Computed values

| Formula | Case | Functional | Remark | Peak depth of the impinging He relative to the slab's highest atom (negative on the vacuum side) [Å] | Closest approach d$_{min}$ of the incident particle to any W atom [Å] | Highest recoil energy among the slab's tungsten atoms [eV] |
|---|---|---|---|---|---|---|
| uncovered W(100) substrate | one impact of a neutral 8 eV He atom, incident along the normal, on a line that passes 0.81 Å from W at the top and 1.67 Å from W 1.5 Å below the top, slab at 0 K | r²SCAN molecular dynamics | one trajectory, not a mean | -0.89 | 1.32 | 0.28 |